monoclinic Cs3 O10 S2 V1 in P2/c by r2SCAN -> hull distance 6 meV atom⁻¹, E_coh per atom 4.63 eV atom⁻¹, theoretical density 3.52 g/cm3
monoclinic Cs3 Se3 Tl1 in C2/m by r²SCAN+rVV10 -> mean Bader effective charge Q_B of Cs 0.78 e, mean Bader effective charge Q_B of Tl 0.67 e, mean Bader effective charge Q_B of Se -1.01 e